Compound, Space group, System, Functional, Result
TaNbSi2, R-3m, -, DFT-r2SCAN, volume 16.9 Å³ per atom
beta-zirconium, Im-3m, -, MS-B86bl, density of states within about 0.2 eV of the Fermi level 1.795 states/eV per atom; mean Fermi velocity 4.162 10⁵ m/s
TiSSe, Cm, in the VSSe lattice, HSE06+D3(BJ), computed smallest direct gap 0.545 eV
MoMnGaC, P-3m1, -, PBEsol+DMFT, computed band gap 0.00 eV